First-principles data

Crystal	Symmetry	System	Theory	Remark	Result
ZrSi2	Cmcm	solute Pd atoms, rich limits from the elemental reference phases or the onset of spontaneous vacancy formation, neglecting secondary compound phases	PBEsol on r2SCAN geometries	the same calculation in r2SCAN missed its lab check	equilibrium activation energy of diffusion by Zr vacancies, from its most stable site (Zr-rich) 11.56 eV; equilibrium activation energy of diffusion by Si vacancies, from its most stable site (Zr-rich) 1.75 eV; equilibrium activation energy of diffusion by Zr vacancies, from its most stable site (Si-rich) 5.87 eV; equilibrium activation energy of diffusion by Si vacancies, from its most stable site (Si-rich) 2.89 eV
ZrC	Fm-3m	dissolved Zn, rich limits set by the pure elements or spontaneous vacancies, ignoring other compounds	PBEsol on r2SCAN geometries	the same calculation in r2SCAN missed its lab check; this route is in doubt	equilibrium activation energy of diffusion by Zr vacancies, from its most stable site (Zr-rich) 12.39 eV; equilibrium activation energy of diffusion by Zr vacancies, from its most stable site (C-rich) 9.48 eV